Calculated properties

At the r2SCAN level, HfNiAl4 (Cmcm) shows a lightness (L*) of 82, an a* value of -1, a colour coordinate b* of 0.00 and a chroma (C*ab) of 1.